Task: estimate the DFT-r2SCAN result for Ga₂Co₃V₃ [#224].
Answer: electrons per atom (filled shells, V 3d) 4.0, band centre from the Fermi level (filled shells, V 3d) -2.10 eV, electrons per atom (filled shells, Co 3d) 7.9, band centre from the Fermi level (filled shells, Co 3d) -2.26 eV, electrons per atom (filled shells, Ga 4s) 1.2 and band centre from the Fermi level (filled shells, Ga 4s) -7.83 eV

Task: estimate the DFT-r2SCAN result for AsP2O7 [P1].
Answer: electrons per atom (filled shells, As 4s) 1.2, band centre from the valence band top (filled shells, As 4s) -8.71 eV, electrons per atom (filled shells, As 4p) 1.4, band centre from the valence band top (filled shells, As 4p) -7.00 eV, electrons per atom (filled shells, P 3p) 1.1 and band centre from the valence band top (filled shells, P 3p) -6.49 eV

Task: estimate the r2SCAN+rVV10 result for Sr11CaSb9 [Iba2].
Answer: electrons per atom (filled shells, Sb 5s) 1.8, band centre from the Fermi level (filled shells, Sb 5s) -8.18 eV, electrons per atom (filled shells, Sb 5p) 4.7 and band centre from the Fermi level (filled shells, Sb 5p) -1.33 eV

Task: estimate the DFT-r2SCAN result for GaNiCoFe [#216].
Answer: electrons per atom (filled shells, Ga 4s) 1.3, band centre from the Fermi level (filled shells, Ga 4s) -8.06 eV, electrons per atom (filled shells, Ga 4p) 2.9 and band centre from the Fermi level (filled shells, Ga 4p) -4.33 eV

Task: estimate the r2SCAN+rVV10 result for C4H6N6O [Cc].
Answer: electrons per atom (filled shells, C 2p) 2.4, band centre from the valence band top (filled shells, C 2p) -5.43 eV, electrons per atom (filled shells, H 1s) 0.6, band centre from the valence band top (filled shells, H 1s) -6.86 eV, electrons per atom (filled shells, O 2p) 5.0 and band centre from the valence band top (filled shells, O 2p) -3.38 eV

Q: What does DFT-r2SCAN give for corundum-type In₂S₃?
A: The electrons per atom (filled shells, In 5s) is 0.9, the band centre from the valence band top (filled shells, In 5s) is -5.69 eV, the electrons per atom (filled shells, In 5p) is 1.5, the electrons per atom (filled shells, S 3p) is 4.7 and the band centre from the valence band top (filled shells, S 3p) is -1.99 eV.

Q: What does DFT-r2SCAN give for GaCuPd₄ [#65]?
A: The electrons per atom (filled shells, Pd 4d) is 9.4, the band centre from the Fermi level (filled shells, Pd 4d) is -2.73 eV, the electrons per atom (filled shells, Cu 3d) is 9.7, the band centre from the Fermi level (filled shells, Cu 3d) is -2.36 eV, the electrons per atom (filled shells, Ga 4s) is 1.2 and the band centre from the Fermi level (filled shells, Ga 4s) is -7.21 eV.

Task: estimate the r2SCAN+rVV10 result for InBiNa₂Br₆ [#146].
Answer: electrons per atom (filled shells, Br 4p) 5.5 and band centre from the valence band top (filled shells, Br 4p) -2.44 eV

Task: estimate the r2SCAN+U result for ULiGeO₅ [#15].
Answer: electrons per atom (filled shells, Ge 4p) 0.9, band centre from the valence band top (filled shells, Ge 4p) -4.74 eV, electrons per atom (filled shells, O 2p) 4.8 and band centre from the valence band top (filled shells, O 2p) -2.97 eV

Q: What does DFT-r2SCAN give for Ga₃Nb₄Ta [#140]?
A: The electrons per atom (filled shells, Ga 4p) is 2.3 and the band centre from the Fermi level (filled shells, Ga 4p) is -2.69 eV.

Task: estimate the r2SCAN+U result for Ni₂Mn₃NbP₆O₂₄ [#1].
Answer: electrons per atom (filled shells, Ni 3d) 8.2, band centre from the valence band top (filled shells, Ni 3d) -3.92 eV, electrons per atom (filled shells, Mn 3d) 4.8, band centre from the valence band top (filled shells, Mn 3d) -3.86 eV, electrons per atom (filled shells, Nb 4d) 2.5 and band centre from the valence band top (filled shells, Nb 4d) -5.98 eV

Q: What does DFT-r2SCAN give for Co₂FeTa₂Ti₅ [#127]?
A: The electrons per atom (filled shells, Ti 3d) is 2.9, the band centre from the Fermi level (filled shells, Ti 3d) is -1.93 eV, the electrons per atom (filled shells, Ta 5d) is 4.1, the band centre from the Fermi level (filled shells, Ta 5d) is -1.83 eV, the electrons per atom (filled shells, Fe 3d) is 7.0 and the band centre from the Fermi level (filled shells, Fe 3d) is -1.93 eV.